Task: estimate the r²SCAN result for the Zr_Cu–Cl_Cu defect pair in copper (space group Fm-3m, No. 225) (108-site supercell, 4.00 Å apart on lattice sites 3.57 Å apart, no shared host neighbours).
Answer: shortest Cl-Cu interatomic distance 2.40 Å and displacement of Cl from the ideal lattice site 0.38 Å